Simulation summary

| Compound | System | Method | Remark | sum of the infrared intensities of their stretching vibrations before the step, for light polarized along the surface normal [km/mol] |
|---|---|---|---|---|
| low-cristobalite SiO2(101) (single-silanol coverage: 4.9 nm⁻²) | those unreacted O-H bonds that were held in place (3 per cell) around the step O-H* + SiMe3Cl → O-SiMe2Cl* + CH4, 1.6 nm² cell | finite-field PBEsol | not checked against measurements; each bond is taken as a local mode | 23 |